| Compound | Space group | Case | Theory | Computed lowest direct bandgap [eV] |
|---|---|---|---|---|
| Se<sub>2</sub>Te | C2/m | free-standing 2D crystal, N = 4 layers | GW (G0W0 from r2SCAN) | 1.551 |
| Ca<sub>3</sub>N<sub>6</sub>W<sub>2</sub> | - | film, in (101) orientation,, slab thickness of about 8 Å, indexed in the ordered cell, N atoms nearest the surface replaced with P | hybrid DFT (HSE06) | 1.358 |
| As<sub>2</sub>B<sub>4</sub>PSb(010) surface | Cm | t<sub>film</sub> = 5.1 Å | HISS+SOC | 0.280 |
| InNbO<sub>3</sub> | R-3 | free-standing 2D crystal, 1 monolayer | HSE12 | 3.656 |
| ScGaAl2O6 | P-3m1 | - | hybrid DFT (HSE06) | 5.207 |
| CdHgSSe | Pmn21 | - | hybrid DFT (HSE06) | 0.888 |
| CuBO2 | I-42d | (110) surface, 12.2 Å film | DFT-PBEsol | 1.113 |
| BeCd3S2Te2 | R3m | (11-20) surface, 10.5 Å film | HSE12 | 2.419 |